Calculated properties

Crystal, Symmetry, Theory, Result, experimental value
HgAg2SiTe2Se2, C2, r2SCAN+rVV10, D_calc 6.45 g cm⁻³; formation energy ΔE_cp relative to the most competing phases 67 meV per atom; cohesive energy of the solid 2.98 eV atom⁻¹, -
Ti3CO, C2/c, r²SCAN, D_calc 4.89 g cm⁻³; formation energy ΔE_cp relative to the most competing phases 70 meV per atom; cohesive energy of the solid 6.47 eV atom⁻¹; electronic DOS g(E_F) 0.59 per eV per atom, -
WTi3C4, R-3m, r²SCAN, D_calc 7.67 g cm⁻³; formation energy ΔE_cp relative to the most competing phases 57 meV per atom; cohesive energy of the solid 7.31 eV atom⁻¹; electronic DOS g(E_F) 0.23 per eV per atom, -
ZrLa8Sr2Si5O26, P1, r²SCAN, D_calc 5.28 g cm⁻³; formation energy ΔE_cp relative to the most competing phases 46 meV per atom; cohesive energy of the solid 6.83 eV atom⁻¹, -
TaCr15Ca16O48, P-1, r2SCAN+U, D_calc 4.63 g cm⁻³; formation energy ΔE_cp relative to the most competing phases 43 meV per atom, -
Ge3TeSe2, Cm, r2SCAN+rVV10, D_calc 5.66 g cm⁻³; formation energy ΔE_cp relative to the most competing phases 55 meV per atom; cohesive energy of the solid 3.48 eV atom⁻¹, -
Rh6MgSi3Sb, P-6m2, r²SCAN, D_calc 8.58 g cm⁻³; formation energy ΔE_cp relative to the most competing phases 69 meV per atom; cohesive energy of the solid 5.35 eV atom⁻¹; electronic DOS g(E_F) 0.29 per eV per atom, -
BeHg3Te4, I-42m, r²SCAN, D_calc 7.35 g cm⁻³; formation energy ΔE_cp relative to the most competing phases 18 meV per atom; cohesive energy of the solid 2.03 eV atom⁻¹, -
InCd2CuSe4, I-42m, r2SCAN+rVV10, D_calc 5.69 g cm⁻³; formation energy ΔE_cp relative to the most competing phases 8 meV per atom; cohesive energy of the solid 3.15 eV atom⁻¹, -
OsGe2, C2/m, r²SCAN, D_calc 11.83 g cm⁻³; formation energy ΔE_cp relative to the most competing phases -11 meV per atom; cohesive energy of the solid 5.35 eV atom⁻¹; electronic DOS g(E_F) 0.09 per eV per atom, "density = 11.9 g/cm³ (monoclinic, X-ray density)"
La8P4Se3, C2/m, r2SCAN+rVV10, D_calc 5.55 g cm⁻³; formation energy ΔE_cp relative to the most competing phases 45 meV per atom; cohesive energy of the solid 5.65 eV atom⁻¹; electronic DOS g(E_F) 0.53 per eV per atom, -
Ca7Mo4O19, C2/m, r²SCAN, D_calc 4.46 g cm⁻³; formation energy ΔE_cp relative to the most competing phases 93 meV per atom; cohesive energy of the solid 5.79 eV atom⁻¹, -
AlMg2AgS4, I-42m, r2SCAN+rVV10, D_calc 2.98 g cm⁻³; formation energy ΔE_cp relative to the most competing phases 24 meV per atom; cohesive energy of the solid 4.13 eV atom⁻¹, -
Mn4Ta2O9, P-3c1, r2SCAN+U, D_calc 6.84 g cm⁻³; formation energy ΔE_cp relative to the most competing phases -21 meV per atom, "density = 6.81 g/cm³ (hexagonal, Mn4Nb2O9 type, X-ray density)"
MgSr2P2, Cmc21, r²SCAN, D_calc 3.23 g cm⁻³; formation energy ΔE_cp relative to the most competing phases -27 meV per atom; cohesive energy of the solid 3.65 eV atom⁻¹, -
Sn3La6N2, I4/mmm, r²SCAN, D_calc 6.13 g cm⁻³; formation energy ΔE_cp relative to the most competing phases -9 meV per atom; cohesive energy of the solid 5.06 eV atom⁻¹; electronic DOS g(E_F) 0.14 per eV per atom, -